antifluorite Mg2Ge [Fm-3m] | DFT (r2SCAN) | mean static permittivity: 19.5 | mean polar phonon: 34 meV | mean phonon: 24 meV; vs observed: static permittivity 21.7
rhombohedral AuScO₂ [R-3m, #166] | DFT (r2SCAN) | highest phonon frequency: 696 cm-1 | highest longitudinal phonon frequency at gamma: 696 cm-1 | mean phonon frequency: 311 cm-1 | Debye temperature of the mean phonon frequency: 597 K | widest phonon gap: 13 cm-1 | zero point energy: 57.9 meV/atom
cesium silver antimony chloride double perovskite [Fm-3m, #225] | r²SCAN and r²SCAN+rVV10 | static dielectric constant: 10.5
CuGaSiSe4 [I-4] | DFT (r2SCAN) | rms displacement along one axis (Se, 0 K): 4.3 pm | rms displacement along one axis (Se, 300 K): 9.9 pm
paraelectric antimony sulfoiodide [Pnma, #62] | r²SCAN+rVV10 | vibrational free energy (50 K): 24 meV/atom | vibrational free energy (100 K): 16 meV/atom | vibrational free energy (200 K): -11 meV/atom | vibrational free energy (298 K): -50 meV/atom | vibrational free energy (600 K): -211 meV/atom | vibrational free energy (1000 K): -486 meV/atom
monoclinic Cu₂HgSiSe₂S₂ [C2, #5], CB electrons | r²SCAN + spin-orbit coupling (remark: The undoped crystal's own electrons and holes change the coefficient by 10 μV/K or more up to 10¹⁸ per cm³ at 600 K and up to 10¹⁹ at 900 K, and the second set's often at heavier doping and lower temperature too. Those values hang on the gap, and on giving electrons and holes the same relaxation time. r2SCAN usually makes a gap too narrow. HSE06 gives these bands a gap of 1.19 eV) | Seebeck coefficient at 600 K (doping 1e+18 per cm³): -308 μV/K | Seebeck coefficient at 600 K (doping 1e+19 per cm³): -164 μV/K | Seebeck coefficient at 600 K (doping 1e+20 per cm³): -96 μV/K
CdTe [P6422] | r²SCAN+rVV10 | rms displacement at 298 K (Cd, c): 0.143 Å | rms displacement at 298 K (Cd, perpendicular to c): 0.174 Å | rms displacement at 298 K (Te, c): 0.118 Å | rms displacement at 298 K (Te, perpendicular to c): 0.130 Å
CrB-type ZrAl [Cmcm, #63] | DFT (r2SCAN) | mean phonon frequency (Zr): 152 cm-1 | mean phonon frequency (Al): 275 cm-1
monoclinic AgCu₂F₆ [C2/m, #12], at 300 K | DFT (r2SCAN) | lattice thermal conductivity (a): 2.3 W/(m K) | lattice thermal conductivity (b): 2.8 W/(m K) | lattice thermal conductivity (c): 1.7 W/(m K)
tetragonal Ba₃Nb₂O₇ [I4/mmm, #139] | DFT (r2SCAN) | formation energy: -3.07 eV/atom
trigonal CaMg₂SbAs [P3m1, #156] | HSE06 + spin-orbit coupling | undoped conductivity over relaxation time (900 K): 0.0022 ×10¹⁸ per Ω m s
CsCl-type HfPd | DFT (r2SCAN) (remark: has imaginary modes; without LO-TO splitting) | highest zone-center phonon frequency: 123 cm-1